{"formula": "tetragonal radium tin arsenide RaSnAs₂", "sg": "I4/mcm", "xc": "r2SCAN+rVV10", "E_f [eV per atom]": -0.72}
{"formula": "trigonal barium lead cadmium fluoride BaPbCdF₆", "sg": "P3m1", "xc": "r2SCAN+U", "E_f [eV per atom]": -3.05}
{"formula": "cubic cerium nickel antimonide Ce₃Ni₃Sb₄", "sg": "I4̄3d", "xc": "r²SCAN", "E_f [eV per atom]": -0.94}
{"formula": "orthorhombic cadmium beryllium selenide CdBe₂Se₃", "sg": "Fdd2", "xc": "r²SCAN", "E_f [eV per atom]": -0.83}
{"formula": "orthorhombic ZrSF₂", "sg": "Pmma", "xc": "r²SCAN", "E_f [eV per atom]": -3.14}
{"formula": "triclinic K₃Y₃AgMgGaSe₃S₆", "sg": "P1", "xc": "r²SCAN", "E_f [eV per atom]": -1.73}
{"formula": "triclinic Lu₇AgGe₄O₂₀", "sg": "P1̄", "xc": "r²SCAN", "E_f [eV per atom]": -2.81}
{"formula": "rhombohedral lithium tantalum niobium oxide Li₈TaNb₇O₂₄", "sg": "R3", "xc": "r²SCAN", "E_f [eV per atom]": -2.81}
{"formula": "hexagonal HfTa₂B₂C₂", "sg": "P6̄m2", "xc": "r²SCAN", "E_f [eV per atom]": -0.83}
{"formula": "Ba2Zr6N9", "sg": "P-31m", "xc": "r²SCAN", "E_f [eV per atom]": -1.70}
{"formula": "tetragonal strontium iridium silicide SrIr₂Si₂", "sg": "P4/nmm", "xc": "r²SCAN", "E_f [eV per atom]": -0.89}
{"formula": "hexagonal Mo-Be compound MoBe₂", "sg": "P6₃/mmc", "xc": "r²SCAN", "E_f [eV per atom]": -0.33}